Simulation summary

transition state of the gas-phase ligand metathesis of SiF4 with Al(CH3)2Cl yielding SiClF3 and Al(CH3)2F, singlet path, step 2 of 2 | ωB97X-D3(BJ) | Si-F internuclear distance for the bond broken in going from reactants to products 2.37 Å | Mayer bond order for the silicon–fluorine bond that undergoes cleavage in the reaction 0.19 | Al-Cl internuclear distance for the bond broken in going from reactants to products 2.55 Å | Mayer bond order for the aluminum–chlorine bond that undergoes cleavage in the reaction 0.30 | Si–Cl distance (bond formed in the reaction) 2.07 Å | Mayer bond order (MBO) of the Si–Cl bond created during the reaction 1.03
second transition state in the aqueous cleavage of the Si-F bond of Si(OSiH3)3-F (a cluster model of fluorinated SiO2) by water, 3 further explicit waters, in pure water, associative path; at this point: 3 H transfers | B3LYP-D4/C-PCM | internuclear distance of the scissile Si–F bond to the leaving group 1.755 Å | abs(ν_imag) 618 cm-1
transition state of the gas-phase ligand metathesis of SiF4 with SiH2Cl2 yielding SiClF3 and SiH2ClF, singlet path | ωB97X-D3(BJ) | breaking Si–F bond length 1.90 Å | Mayer bond order of the scissile silicon–fluorine bond 0.55 | breaking Si–Cl bond length 2.37 Å | Mayer bond order of the scissile silicon–chlorine bond 0.58 | interatomic distance R(Si-Cl) of the incipient bond 2.15 Å | Mayer bond order of the developing silicon–chlorine bond 0.87
transition state for MoOF4 + cyclo[NHSiH2NHSiH2] → MoO(NHSiH2NHSiH2F)F3 in the gas phase, singlet path; second reactant: a molecular model of a silazane ring of two Si; surface modeled: silicon nitride | ωB97X-D3(BJ) | interatomic distance R(Si-F) of the incipient bond 2.32 Å | Mayer bond order of the developing silicon–fluorine bond 0.20